RPBE//rev-vdW-DF2 predicts that the reaction Cu(hfac)(vtms)* → Cu(hfac)* + vtms* on Al/Cu-terminated θ-CuAl2(101) (hfac: hexafluoroacetylacetonate, vtms: vinyltrimethylsilane, SiC5H12) has an activation barrier from the adsorbed reactant of 0.20 eV and an energy of the transition state relative to the gas-phase reactant of -0.01 eV.

r2SCAN+rVV10//rev-vdW-DF2 gives the elementary step MoOI₃* + * → MoI₃* + O* on Mo₅Si₃(110) with Si termination (remark: the same calculation in rev-vdW-DF2 missed its lab check) an activation barrier from the adsorbed reactant of 0.18 eV.

rev-vdW-DF2 predicts that the reaction RuCl4* → RuCl3* + Cl* on Ru(0001) precovered with 4.9 C2H5 per nm² (1.02 nm² cell) (remark: this method missed its lab check on clean surfaces' barriers; the layer rearranges into a higher form than its reference, and a lower one may exist; the layer has a lower arrangement that the search missed; the barrier may be too high, as the path starts above the reactants' lowest state; the search may have missed a lower arrangement of the layer) has an activation barrier from the adsorbed reactant of 0.93 eV.

r2SCAN+rVV10//rev-vdW-DF2 predicts that the formation of SiH₂CH₃* and H* from SiH₃CH₃* on the Co/Si-terminated CoSi(100) slab with CO preadsorbed at a surface density of 3.4 nm⁻² (1.17 nm² cell) (remark: the same calculation in rev-vdW-DF2 missed its lab check on clean surfaces' barriers; the slab's lower magnetic state isn't used) has an activation barrier from the adsorbed reactant of 0.25 eV, a reverse activation barrier from the separately adsorbed products of 0.42 eV and an energy of the transition state relative to the gas-phase reactant of -1.44 eV.

r2SCAN+rVV10//rev-vdW-DF2 gives the reaction Al(N(CH3)2)2Cl* → Al(N(CH3)2)Cl* + N(CH3)2* on Al/Cu-terminated η2-CuAl(001) (axes b < c < a) (remark: the same calculation in rev-vdW-DF2 missed its lab check; the barrier may be too low, as DFT didn't follow the whole path) an activation barrier from the adsorbed reactant of 1.11 eV and an energy of the transition state relative to the gas-phase reactant of -2.27 eV.

RPBE//rev-vdW-DF2 gives Al(C₂H₅)Br₂* → AlBr₂* + C₂H₅* on D0₂₃ ZrAl₃(110) (Al-terminated) (remark: the saddle is mainly another motion than the bond's breaking) an activation barrier from the adsorbed reactant of 0.38 eV and an energy of the transition state relative to the gas-phase reactant of -0.71 eV.

RPBE//rev-vdW-DF2 predicts that CO dissociation (CO* → C* + O*) on Mo(110) with atomic bromine preadsorbed at 6.2 nm⁻² (1.12 nm² cell) (remark: the barrier may be too high, as the path starts above the reactants' lowest state) has an activation barrier from the adsorbed reactant of 1.42 eV, a reverse activation barrier from the separately adsorbed products of 2.51 eV and an energy of the transition state less that on the clean surface, both relative to the gas of 0.49 eV.

optB88-vdW//rev-vdW-DF2 predicts that *Al(CH₂CHCH₂)(CH₃)₂ → *Al(CH₃)₂ + *CH₂CHCH₂ on the Al-terminated (10-11) facet of Ni₂Al₃ (remark: the same calculation in rev-vdW-DF2 missed its lab check) has an activation barrier from the adsorbed reactant of 0.12 eV and an energy of the transition state relative to the gas-phase reactant of -2.16 eV.

r2SCAN+rVV10//rev-vdW-DF2 predicts that the reaction CO* → C* + O* on Si-terminated tetragonal WSi2(112) precovered with 14.5 Si per nm² (1.24 nm² cell) (remark: the same calculation in rev-vdW-DF2 missed its lab check on clean surfaces' barriers; the surface itself rearranges; the search may have missed a lower arrangement of the layer) has an activation barrier from the adsorbed reactant of 0.36 eV, an energy of the transition state relative to the gas-phase reactant of -1.09 eV and an energy of the transition state less that on the clean surface, both relative to the gas of -1.01 eV.

rev-vdW-DF2 predicts that the dissociation of SiH₃N(CH₃)₂* into N(CH₃)₂* and SiH₃* on the Si-terminated NbSi₂(10-12) slab precovered by CH₃ at 7.8 per nm² (1.53 nm² cell) (remark: this method missed its lab check on clean surfaces' barriers; the surface itself rearranges; the saddle has no imaginary mode on a rigid slab; the layer rearranges into a higher form than its reference, and a lower one may exist; may include a further rebuilding of the surface) has an activation barrier from the adsorbed reactant of 1.43 eV.

RPBE//rev-vdW-DF2 gives the reaction Ni(tmeda)Cl2* → Ni(tmeda)Cl* + Cl* on Ni/Si-terminated NiSi(111) precovered with 2.6 N(CH3)2 per nm² (1.54 nm² cell, tmeda: tetramethylethylenediamine) (remark: an adsorbed state may be short-lived; the barrier may be too high, as the path starts above the reactants' lowest state; may be bound too weakly, as this method favours another spin; the reactant is unbound in this method, so this means little) an activation barrier from the adsorbed reactant of 1.72 eV.

optB88-vdW//rev-vdW-DF2 gives the reaction Pt(CH3)3(Cp)* → Pt(cyclo[CCHCHCHCH])(CH3)3* + H* on Pt(111) (remark: the same calculation in rev-vdW-DF2 missed its lab check; the barrier may be too low, as DFT didn't follow the whole path) an activation barrier from the adsorbed reactant of 0.52 eV and an energy of the transition state relative to the gas-phase reactant of -0.76 eV.

rev-vdW-DF2 gives the dissociation of Al(C₂H₅)₃* into Al(C₂H₅)₂* and C₂H₅* on the Al-terminated Al₃Ti(110) slab precovered by CH₃CH(CH₃)O at 2.9 per nm² (1.4 nm² cell) (remark: this method missed its lab check on clean surfaces' barriers; an adsorbed state may be short-lived; the layer rearranges into a lower form than its reference) an activation barrier from the adsorbed reactant of 0.25 eV.

RPBE//rev-vdW-DF2 predicts that the surface reaction CoCl₂(ads) → CoCl(ads) + Cl(ads) on CoAl(110) (Al/Co termination, Al precoverage 14.3 nm⁻²) (0.91 nm² cell) (remark: an adsorbed state may be short-lived; it may split as it lands) has an activation barrier from the adsorbed reactant of 0.21 eV.

r2SCAN+rVV10//rev-vdW-DF2 gives Mo(NH₃)(CO)₅* → Mo(NH₂)(CO)₅* + H* on the Mo/N-terminated β-Mo₂N(001) surface (remark: the same calculation in rev-vdW-DF2 missed its lab check; only an estimate, as no saddle converged) an activation barrier from the adsorbed reactant of 2.44 eV.

optB88-vdW//rev-vdW-DF2 gives the reaction CH2CHCCH* → CHCHCCH* + H* on Ir(100) (remark: the same calculation in rev-vdW-DF2 missed its lab check) an activation barrier from the adsorbed reactant of 0.38 eV and an energy of the transition state relative to the gas-phase reactant of -3.91 eV.

r2SCAN+rVV10//rev-vdW-DF2 predicts that the reaction HCOOH* → HCOO* + H* on Rh(211) precovered with 1.7 hfac per nm² (1.78 nm² cell, hfac: hexafluoroacetylacetonate) (remark: the same calculation in rev-vdW-DF2 missed its lab check on clean surfaces' barriers; the layer has a lower arrangement that the search missed; the search may have missed a lower arrangement of the layer; the slab's lower magnetic state isn't used) has an activation barrier from the adsorbed reactant of 0.53 eV and a reverse activation barrier from the separately adsorbed products of 1.28 eV.

optB88-vdW//rev-vdW-DF2 gives the reaction Rh(CO)* → Rh* + CO* on Si-terminated MnP-type RhSi(011) (axes b < a < c) precovered with 15.2 Si per nm² (1.58 nm² cell) (remark: the same calculation in rev-vdW-DF2 missed its lab check on clean surfaces' barriers; the surface itself rearranges) an activation barrier from the adsorbed reactant of 1.00 eV and a reverse activation barrier from the separately adsorbed products of 0.03 eV.

r2SCAN+rVV10//rev-vdW-DF2 predicts that the reaction Ti(CH3CH(CH2)O)* → Ti* + CH3CH(CH2)O* on Si/Ti-terminated C54-TiSi2(131) (axes a < b < c) (remark: the same calculation in rev-vdW-DF2 missed its lab check) has an activation barrier from the adsorbed reactant of 1.06 eV.

r2SCAN+rVV10//rev-vdW-DF2 gives the reaction HfCp2Cl2* → Hf(cyclo[CCHCHCHCH])CpCl2* + H* on Hf/N-terminated HfN(100) (remark: the same calculation in rev-vdW-DF2 missed its lab check; the barrier may be too low, as DFT didn't follow the whole path) an activation barrier from the adsorbed reactant of 0.27 eV and an energy of the transition state relative to the gas-phase reactant of -1.99 eV.

r2SCAN+rVV10//rev-vdW-DF2 gives dissociation of adsorbed Si₂Cl₆ into 2 adsorbed SiCl₃ on the Si-terminated Mo₃Si(110) surface precovered with 5.9 Br per nm² (1.35 nm² cell) (remark: the same calculation in rev-vdW-DF2 missed its lab check on clean surfaces' barriers; the layer rearranges into a higher form than its reference, and a lower one may exist; a lower path may have been missed; further bonds break past the saddle) an activation barrier from the adsorbed reactant of 2.61 eV and an energy of the transition state relative to the gas-phase reactant of 2.14 eV.

r2SCAN+rVV10//rev-vdW-DF2 predicts that the reaction SiHCl₃* → SiHCl₂* + Cl* on Ru/Si-terminated CsCl-type RuSi(110) with 2.1 trimethylenemethane (tmm) per nm² preadsorbed (0.97 nm² cell, tmm: trimethylenemethane) (remark: the same calculation in rev-vdW-DF2 missed its lab check on clean surfaces' barriers; it may split as it lands) has an activation barrier from the adsorbed reactant of 0.64 eV.

rev-vdW-DF2 predicts that the reaction CH3CC* → CH2CC* + H* on Co/Si-terminated CoSi2(110) (remark: this method missed its lab check) has an activation barrier from the adsorbed reactant of 1.19 eV.

RPBE//rev-vdW-DF2 predicts that the reaction Sc(N(CH3)2)3* → Sc(CH3NCH2)(N(CH3)2)2* + H* on Al/Sc-terminated Al3Sc(111) precovered with 10.3 H per nm² (2.03 nm² cell) (remark: the surface itself rearranges) has an activation barrier from the adsorbed reactant of 1.30 eV.